crystal	system	method	ionization potential [eV]
α-iron tetraphosphide(010) slab	top layer 2 P, then Fe, 2 P, 2 P, Fe, 2 P, 2 P and Fe, from the bulk band edges	DFT (r2SCAN)	5.3